Simulation summary

* interstitial H near the GeO2/Ge(110) interface, 0.9 Å into the amorphous GeO2 from interface 2, bonded to 1 O at charge +1, bonded to 1 O at charge -1: TASK (remark: one site in one model; a metastable level in HSE06; includes a wider rearrangement of the stack; the H stays a proton, with its electrons on the stack's own atoms; the same calculation in HSE06 missed its lab check) transition level above valence band of Ge (0/-1) 0.09 eV